rev-vdW-DF2//r2SCAN+rVV10 run on Si(100)-(2×1):H with one H per dimer atom, inhibitor layer of butylphosphonic acid (bound by BuPO3H2 + H* → PC4H10O3* + H2), surface cell area 1.18 nm² (remark: r2SCAN+rVV10 missed its lab check on layers' densities and losses; this layer may not form) finished: reaction energy per additional molecule on increasing the coverage from 5.1 to 5.9 nm⁻² = 1.35 eV
RPBE//r2SCAN+rVV10 run on β-ZrF4(-111) surface, reaction Zr* + 4 F* + 3 Sn(acac)2(g) → Zr vacancy + ZrF(acac)3(g) + 3 SnF(acac)(g) at a top Zr atom (originally bonded to 6 F), 1.80 nm² supercell (remark: r2SCAN+rVV10 missed its lab check on which materials etch) finished: ΔE_rxn per atom removed (overall reaction) = -0.11 eV
r²SCAN run on BaAu2 in P6/mmm, r2SCAN structure finished: resistivity–mean free path product for transport along a, constant-λ approximation = 20.7 ×10⁻¹⁶ Ω m², (ρ₀λ)_c, constant mean free path = 38.1 ×10⁻¹⁶ Ω m², ρλ product (constant mean free path, from the direction-averaged conductivity) = 24.4 ×10⁻¹⁶ Ω m²
r²SCAN run on Ru-doped Σ11 (332)[1-10] symmetric tilt grain boundary in fcc Cu, substitutional at a Cu site 1.4 Å from the GB plane, one solute per 1.20 nm² (remark: this method missed its lab check) finished: solute segregation energy, referenced to a substitutional site in bulk Cu (negative values favour segregation) = 0.04 eV
RPBE//rev-vdW-DF2 run on dissociation of Ru(acac)3* into Ru(acac)2* and acac* on Ru(0001) with 5.0 preadsorbed H atoms per nm², 1.59 nm² cell, acac: acetylacetonate (remark: the search may have missed a lower arrangement of the layer; DFT didn't follow the whole path; the reactant is unbound in this method, so this means little) finished: forward activation barrier from the adsorbed reactant = 0.24 eV
r2SCAN+rVV10 run on amorphous InGaZnO4 with 6.9 OH groups/nm², C atom (bonded to 3 H and N; C-N 1.46 Å) of intact adsorbed ZrCp(NMe2)3, surface coverage 0.86 nm⁻² (remark: one small patch, and a learned potential made the glass; the surface is metastable, as it has a lower form; at best metastable, as a reacted form is lower) finished: C-H bond length (min) = 1.08 Å, maximum C–H bond length = 1.10 Å, Δz above the uppermost heavy atom of the adsorbate-free surface = -1.2 Å
r2SCAN ΔSCF on r2SCAN+rVV10 geometries run on clean cubic TaN(100) in a distorted geometry, O atom (in C2H3O; bonded to C, and to Ta of the surface) of reacted acetic acid (split into C2H3O (on Ta) and OH (on Ta)), surface coverage 0.65 nm⁻² (remark: its lab check passed, but had no case like this; the thin slab distorts; the surface is metastable, as it has a lower form; the slab is probably too thin, so it may be 0.4 eV off; other products may be lower) finished: O 1s core-level binding energy relative to EF (calibrated against one experimental peak) = 531.53 eV
ωB97X-D3(BJ) run on gaseous Ga(NHMe)3⁻, doublet, anion of: tris(methylamido)gallium (remark: the ion is at best metastable) finished: Ga–N interatomic distance (central atom to ligand) = 1.922 Å, N-Ga-N bond angle = 109 degrees
ωB97X-D3(BJ) run on gaseous SiH3Me⁺, doublet, cation of: methylsilane finished: vibrational zero-point energy = 1.563 eV, lowest harmonic wavenumber ν̃_min = 160 cm-1, highest harmonic frequency ω_max = 3239 cm-1
GGA-PBEsol run on BaSnO3 in its perovskite form, film orientation: (110), biaxial strain: 0%, SG: C2/m, axes: pseudocubic, a ≤ b (remark: the same calculation in r2SCAN+rVV10 missed its lab check; its symmetry isn't settled; r2SCAN+rVV10 missed a lab check of how strain shifts anatase's soft mode) finished: frequency of the soft mode polarized along a = 123 cm-1, polar soft-mode frequency ωSM along b = 123 cm-1, polar soft-mode frequency ωSM along c = 124 cm-1
PBE0-D3(BJ) on r2SCAN+rVV10 geometries run on amorphous SiBCN containing 8 atomic percent hydrogen (modeled as Si28B24N54C8H10), reaction Si-C + HF → Si-F + H-C of one molecule with one Si-C bond, single site selected for low ETS, d(Si–C) = 1.82 Å, attacked Si bonded to 3 N + 1 C, leaving C to 1 B + 2 Si at θ = 106°, 133° from this bond (remark: the glass is a bond-switching model; this glass's gap and easiest reactions may be those of defects) finished: computed band gap at Γ of the host cell before the molecule is added = 3.94 eV, computed HOMO–LUMO gap of the reactant-complex cell at Γ = 4.31 eV
rev-vdW-DF2 run on hydroxylated α-cristobalite SiO2(101) (single silanols, 4.9 OH/nm²), band of the antisymmetric Hf-Cl stretch of Cl bonded to Hf (the higher in wavenumber of 2 such; one mode per cell) at the reacting site after the step Hf-O-H* + HfCl4 → Hf-O-HfCl3* + HCl (earlier: HfCl4 binds at O-H and loses Cl as HCl, then H2O replaces the grafted group's Cl with OH, releasing HCl (three times)), 1.6 nm² surface cell (remark: not checked against measurements; the product may have lower forms; less sure, as it couples to atoms that were held) finished: per-cell infrared absorption intensity for light polarized normal to the surface = 19 km/mol
ωB97M-V/C-PCM//B3LYP-D4 run on the aqueous oxidation of the Si-Si bond of Si(OH)3-SiH3 (a cluster model of silicon) by H2O2, 4 further explicit waters, etchant at 1 mol/L, multistep oxidation (remark: this method missed its lab check; in ωB97M-V/SMD it lies below a neighboring minimum, so is no barrier from that side) finished: Gibbs free energy difference ΔG at 25 °C of transition state 1 (Si-O formation accompanied by H transfer) with respect to the sum of the isolated reactants = 72.1 kJ/mol
ωB97M-V//ωB97X-D3(BJ) run on e + GeF4(THF) → GeF3(THF)⁻ + F (gas-phase dissociative attachment, anion as a weakly bound complex of fragments), thf: tetrahydrofuran (remark: not checked against measurements) finished: thermochemical reaction threshold ΔE(0 K) = 1.59 eV
scalar-relativistic ωB97M-V run on isolated neutral Rh–Hg atom pair, zero of energy at infinitely separated atoms, lowest electronic state obtained (remark: not checked against measurements) finished: interaction energy at a separation of 0.9 Å = 454.5 eV, interaction energy at a separation of 1 Å = 284.9 eV, interaction energy at a separation of 1.1 Å = 184.1 eV, interaction energy at a separation of 1.2 Å = 120.2 eV, interaction energy at a separation of 1.3 Å = 78.93 eV, interaction energy at a separation of 1.4 Å = 51.82 eV
r2SCAN+rVV10//rev-vdW-DF2 run on reaction of adsorbed AlCl with adsorbed H to form adsorbed Al and adsorbed HCl on Rh(111) (remark: the same calculation in rev-vdW-DF2 missed its lab check; the slab's lower magnetic state isn't used) finished: Ea relative to separately adsorbed reactants = 2.27 eV
ωB97X-D3(BJ) run on homogeneous gas reaction InF3 + SiH2 → In(SiH2F)F2 (bond insertion) finished: Hirshfeld charge of the indium atom in the product = 0.69 e, Hirshfeld charge of the silicon atom in the product = 0.34 e
r2SCAN+rVV10 run on rock-salt GaN co-doped with 16.7 at.% Zn and 8.33 at.% Nb (cation basis), fully relaxed Ga36Zn8Nb4N48 supercell, one special quasi-random structure (remark: not checked against measurements) finished: cell parameter a = 4.261 Å
GGA-PBEsol run on Ba-doped antipolar orthorhombic Pbca ZrO2 with 3.12% Ba on the cation sites and 1.56% charge-compensating O vacancies on the O sites, polar-phase (001) in-plane lattice, ε∥ = +1%, this phase in its lowest-energy epitaxial orientation, single quasirandom Zr31BaO63 supercell (remark: not checked against measurements) finished: energy relative to the polar orthorhombic Pca2_1 film = -16.0 meV per formula unit
HSE06//r2SCAN+rVV10 run on hydroxylated bixbyite In2O3(111), with 3.4 bridging OH per nm², after replacing 3.4 OH per nm² by Br, removal of one surface atom as InBr3(g), 1.78 nm² supercell (remark: not checked against measurements; an upper bound) finished: lowest removal energy found among the sites, with any ligands supplied by the surface = 4.30 eV
r2SCAN+rVV10//rev-vdW-DF2 run on decomposition of surface-bound MoF3 to surface-bound MoF2 and fluorine adatom on Mo(111) (remark: this method puts whole depositions too far uphill) finished: reaction energy with each species adsorbed separately = 0.08 eV
r2SCAN + transition-state theory with a kT/h prefactor run on a regular O atom near the interface of amorphous Al2O3 on amorphous InGaZn4O7, 6.4 Å into the amorphous InGaZn4O7 from interface 1, total charge +1, reaction: O-H → H on another O, sought towards the channel's middle (remark: one path at one site in one model; the products have a lower arrangement; not checked against measurements) finished: decadic logarithm of the ZPVE-corrected rate constant of the reverse reaction in s⁻¹ at 125 °C = 8.4, decadic logarithm of the ZPVE-corrected rate constant of the reverse reaction in s⁻¹ at 400 °C = 10.5
harmonic transition-state theory on optB88-vdW//rev-vdW-DF2 run on reaction P2* → 2 P* on Al-terminated γ-TiAl(110) (remark: the same calculation in rev-vdW-DF2 missed its lab check on barriers) finished: log10 kf(200 °C) in s⁻¹ = 8.1, log10 kf(300 °C) in s⁻¹ = 9.0, log10 kf(400 °C) in s⁻¹ = 9.6, log10 of the backward rate constant in site⁻¹ s⁻¹ at 300 °C and unit coverages = 9.5
rev-vdW-DF2 on r2SCAN+rVV10 geometries run on one Cu atom on free-standing monolayer 1T-PtSe2 with two Se vacancies, one in each face and as close as they can be (remark: not checked against measurements; may not be converged; leaving the opening costs more) finished: Eb for penetration through the sheet, from the landing site = 0.99 eV
PBEsol (partly with r2SCAN force constants) + T-matrix run on zinc-blende GaAs in F-43m, Si on Ga's site, charge +1 (remark: not checked against measurements; the defect's scattering is probably a little low; a weak resonance can come from the cell's size) finished: ν_res for phonon scattering = 3.3 THz
HSE06 on r2SCAN geometries run on In-Ga-Zn oxide (amorphous, 10:1:1 metal atomic ratio), In atom (bonded to 6 O at 2.09 to 2.41 Å), sample 2, generated by quenching, no defect introduced (remark: such values missed their lab check, which had only other elements; a learned potential made the glass) finished: indium-115 quadrupolar coupling C_Q = 215 MHz
transition-state theory on rev-vdW-DF2//r2SCAN+rVV10 run on TiN (100), bare, MoCl5 adsorbed on a full inhibitor layer of benzotriazole (bound by benzotriazole → C6H4N3* + ½ H2; 5.0 per nm²), less one molecule per cell,, 1.78 nm² supercell, gas pressure 10 Pa (remark: not checked against measurements; it binds more strongly between the inhibitors; its electronic state is in doubt; the adsorbed precursor is ionized, so this holds only at about one per cell; with estimated vibrations) finished: log10(equilibrium coverage) of the molecularly adsorbed species at 400 °C, as a fraction of sites and with reactions neglected = -7.0
r2SCAN+rVV10 run on Zn-Zr co-doped wurtzite GaN with 8.33% Zn and 8.33% Zr on the cation sites, (0001) film, 0% biaxial strain, one Ga40Zn4Zr4N48 SQS (remark: not checked against measurements) finished: piezoelectrically stiffened longitudinal sound velocity along the c axis = 7.58 km/s
r2SCAN + spin-orbit coupling run on NiAs2 in No. 61, r2SCAN-relaxed structure, a < b < c finished: average carrier speed at the Fermi level = 3.95 ×10⁵ m/s
scalar-relativistic r2SCAN run on isolated neutral Al–S atom pair, lowest-lying state found, unrestricted orbitals finished: ⟨S²⟩ at 0.4 Å = 3.76, ⟨S²⟩ at 0.45 Å = 0.90, ⟨S²⟩ at 0.5 Å = 0.75, ⟨S²⟩ at 0.6 Å = 0.75, ⟨S²⟩ at 0.7 Å = 0.76, ⟨S²⟩ at 0.8 Å = 0.76
HSE run on an O vacancy with added NH near the interface of amorphous HfO2 on amorphous InGa3Zn2O8, 0.7 Å into the amorphous InGa3Zn2O8 from interface 1 (remark: one site in one model; a nearby site is lower; a lower state of another sort isn't counted; a lower structure may be missing; includes a wider rearrangement of the stack; not checked against measurements) finished: energy released on binding a free NH radical (positive if bound), charge +2 throughout = 2.00 eV
r²SCAN run on Gd-doped wurtzite AlN with Gd on 8.33% of cation sites, (0001) film, +2% biaxial strain, one Al44Gd4N48 SQS (remark: not checked against measurements) finished: piezoelectrically stiffened longitudinal sound velocity along the c axis = 9.30 km/s